Simulation summary

Ba3Ga2Ge2 [Immm] was studied in DFT-PBEsol, where its bulk elastic modulus equals 36 GPa.
MgFeSn [P4/nmm] (moments alternating up-down-up-down) was studied in WC, where its highest spin moment of any atom equals 2.189 μ_B and its energy referenced to the calculation started from parallel spins equals 87.32 meV per Fe atom.
MoCo5 [Cmmm] (under biaxial strain of +3% in the (100) plane) was studied in DFT-r2SCAN, where its volume equals 11.6 Å³ per atom.
Hf2Co [I4/mcm] was studied in PBEsol+DMFT, where its computed electronic band gap equals 0.00 eV. Measurements on Hf2Co (E9_3, Fd-3m) find a band gap of 0 eV (a metal, no gap).